{"compound": "the reaction MoH(EtCp)2* → MoH(EtCp)* + (EtCp)* on Mo(110)", "method": "r2SCAN+rVV10//rev-vdW-DF2", "remark": "this method puts whole depositions too far uphill", "ΔE_rxn (species adsorbed separately) [eV]": -0.30}
{"compound": "1 ML H(fcc)/Ru(0001)", "system": "reaction HfCl4 → HfCl3* + Cl*, in-plane cell area 1.01 nm²", "method": "optB88-vdW//r2SCAN+rVV10", "remark": "not checked against measurements", "adsorbed-product state energy with respect to the isolated reactants (with annealing of the surface) [eV]": -0.04}